Simulation summary

Si(100)-(2×1), with one H on each dimer atom, etch step H2O2(g) → H2O (near the surface, with no covalent bond to it) + O (on its neighbour Si and the site's own Si), with the surface's Si-Si (the named bond) parted (the first reaction of H2O2 near the Si-Si back bond of (*Si)SiF3; once the site has reacted with 2 HF), 1.18 nm² cell | r2SCAN+rVV10 (remark: this method missed its lab check on barriers; another bond may react more easily) | activation barrier relative to the adsorbed state 0.54 eV | ΔE_TS (relative to the separated reactants) 0.17 eV | reverse barrier 5.89 eV | overall barrier (largest rise from any state to a later one) 0.54 eV
otherwise H-terminated Si(001)-(2×1), reaction B2H6(g) → BH3* + BH3(g) (dissociative adsorption; one BH3 stays on the Si atom) at the two atoms of one dimer (bare Si and bare Ge), periodic surface cell, 2.36 nm² | r2SCAN+rVV10 (remark: this method missed its lab check on barriers; a lower path may exist; no saddle was found) | activation barrier relative to the adsorbed state 1.10 eV | overall activation energy, largest rise from any state to a later one, with desorption included 1.10 eV
a-SiO₂ (4.1 OH/nm²), reaction O-H* + Ru(acac)3 → O-Ru(acac)2* + Hacac (Ru(acac)3 = tris(acetylacetonato)ruthenium) at a full inhibitor layer of (dimethylamino)trimethylsilane (bound by SiMe3(NMe2) + H* → SiC3H9* + C2H7N; 2.8 per nm²), simulation cell cross-section 1.45 nm² | r2SCAN+rVV10 (remark: not checked against measurements; crowded by its periodic images; from a constrained structure, not a true saddle; one patch of a glass that a learned potential made; the slab has a lower form) | activation energy from the adsorbed state 3.71 eV
bare (0001) face of ruthenium, reaction acetone → C3H5O* + H* (by C-H scission), simulation cell cross-section 1.01 nm² | rev-vdW-DF2//r2SCAN+rVV10 (remark: r2SCAN+rVV10 missed its lab check on barriers) | activation energy from the adsorbed state 0.40 eV | saddle-point energy relative to the isolated reactants -0.66 eV